BAsO4 (P3121), cell parameters taken from BPO4 by HSE06@PBE → theoretical lowest direct bandgap 6.904 eV
Ni4SiGe3 (Pm), -1% biaxial strain in the (001) plane by DFT-r2SCAN → longest Ni–X distance (X = first-shell neighbor) 2.858 Å, lattice strain Δd/d_0 of the (001) planes 1.020 %
ScBiAl2O6 (I-42m), at a pressure of 7.5 GPa by SevenNet-0 (machine-learned potential) → volume 9.9 Å3/atom
Ge2NBr, sheet, on the lattice of Ge2NI by HSE06@PBE → theoretical bandgap energy 1.79 eV
MoSiC2 (P-4m2) by MACE-MPA-0 (machine-learned potential) → single-crystal elastic constant C44 58.04 GPa
Sc2In2Al3N7 (R3m) by DFT-PBEsol → theoretical lowest direct bandgap 1.500 eV
Zn4SSe2Te (Pmm2), uniaxial strain ε = -1% along [100] by DFT-PBEsol → hole conductivity effective mass (directional harmonic mean) 0.237 m0, energy difference ΔE with respect to the unstrained lattice 0.624 meV atom⁻¹, applied uniaxial stress (σ > 0 for tension) -0.783 GPa
Fe3PtNi4 (P4/mmm), uniaxial strain ε = +0.5% along [001] by DFT-PBEsol → volume 11.4 Å3/atom